Calculated properties

r2SCAN meta-GGA gives intermetallic Y<sub>2</sub>Ni<sub>8</sub>Be<sub>9</sub> (R-3m) a volume of 10.8 Å³ per atom.
HSE06+D3 gives AlOF (aluminum fluoride oxide) (P2<sub>1</sub>/c) a calculated least direct gap of 7.29 eV.
r2SCAN+rVV10 predicts that barium monoferrite (BaFe<sub>2</sub>S<sub>4</sub>) has a volume of 22.2 Å³ per atom.
r2SCAN+rVV10 predicts that the silver tin selenide Ag<sub>2</sub>SnSe<sub>3</sub> (Cmc2<sub>1</sub>) has a volume of 27.4 Å³ per atom.
r2SCAN meta-GGA predicts that berlinite (AlPO4) (P3121) has a density of 2.62 g/cm³, an energy above competing phases of -81 meV/atom and a cohesive energy of 5.90 eV/atom. Experiment gives it a density of 2.56 g/cm³ (berlinite).
HSE06 hybrid DFT gives NaReO<sub>4</sub> (sodium rhenate(VII)) (Pnma) a net moment of 0.00 μB per atom.
G₀W₀@r2SCAN predicts that the rubidium antimonide RbSb (P3<sub>1</sub>21) (start: r²SCAN) has a least direct gap by G0W0 from r2SCAN of 1.80 eV and an excess of the least direct gap over the band gap by G0W0 from r2SCAN of 0.05 eV. As measured, RbSb (P212121) has a band gap of 0.88 eV.
r2SCAN+U predicts that LaBiFeAuO<sub>6</sub> (Pc) has a density of 8.43 g/cm³.
derived from G0W0 with the Bethe-Salpeter equation (from r2SCAN) gives the potassium lithium zinc sulfide KLiZnS<sub>2</sub> (I-4m2) a calculated mismatch between the optical gap and 3.9 eV of 0.27 eV.
r2SCAN meta-GGA gives NpAsS (P4/nmm) an energy of formation of -1.61 eV per atom.
r2SCAN+rVV10 gives K<sub>4</sub>Li<sub>3</sub>As<sub>7</sub>Te<sub>7</sub>O<sub>42</sub> (P3) a shear modulus of 31 GPa and a Young's modulus of 78 GPa.
r2SCAN+U gives NiMn2Cl6 (P-1) a volume of 21.6 Å³ per atom.
r2SCAN+rVV10 gives Rb<sub>3</sub>As<sub>2</sub>Cl<sub>9</sub> (P-3m1) a net moment of 0.00 μB per atom.
r2SCAN+rVV10 predicts that β-lead orthophosphate has a density of 7.78 g/cm³, an energy above competing phases of 5 meV/atom and a cohesive energy of 5.12 eV/atom. As measured, Pb3(PO4)2 (low-temperature monoclinic, C2/c) has a density of 7.43 g/cm³ (single crystal, X-ray density).
r2SCAN meta-GGA gives the nickel vanadium sulfide NiVS<sub>2</sub> (P-3m1) (nonmagnetic calculation) an energy of formation of -0.72 eV per atom.
r2SCAN+rVV10 predicts that B2CPrRh2 (I4/mmm) has a volume of 12.7 Å³ per atom.